| formula | space group | theory | N(E) within ~0.4 eV of EF [states/eV per atom] | near-EF spin polarization [%] | maximum local spin moment [Bohr magnetons] |
|---|---|---|---|---|---|
| tetragonal ordered Hf0.5Ti0.5Zr2Ga2 | P4/m, no. 83 | SCAN | 0.743 | -2.69 | 1.238 |